r2SCAN gives CsRb2KH4 [P4/mmm] (-4.5% biaxial strain in the (001) plane, other dimensions held) an energy relative to the unstrained cell of 12.76 meV/atom and a mean in-plane stress, positive in tension of -1.850 GPa.

r2SCAN gives ScZrIn [I4mm] a resistivity times mean free path, ρλ (in the basal plane) of 12.69 10⁻¹⁶ Ω m² and a resistivity times mean free path, ρλ (along c) of 40.06 10⁻¹⁶ Ω m².

r2SCAN predicts that IrCu [P4/nmm] has a volume of 13.0 Å³ per atom.

PBEsol+D3(BJ)-ATM predicts that MgAg2SiSe4 [I-42m] has an electron effective mass of 0.12 electron masses.

HSE06 gives chalcostibite CuSbS2 [Pnma] (-1% uniaxial strain along [001]) a computed band gap of 1.56 eV. Experimentally, CuSbS2 (Pnma) has a band gap of 1.5 eV (direct, p-type).

PET-OMat-S (machine-learned potential) gives Sn4PbSi3 [R3m] a formation energy of 0.24 eV per atom.

PBEsol gives ordered In2Si0.5Ge1.5O7 [R-3m] a static dielectric constant of 22.8.

PBEsol predicts that Na2LiO9 [Imm2] has a density of states within about 0.4 eV of the Fermi level of 0.259 states/eV per atom, a shear modulus (Hill average) of 13.70 GPa, a Young's modulus (Hill average) of 35.80 GPa, a highest zone-centre vibration of the computed cell of 1081 cm⁻¹, an energy of mixing from LiO3 and NaO3 in the Imm2 structure of -5.613 meV/atom and a Poisson's ratio (Hill average) of 0.307.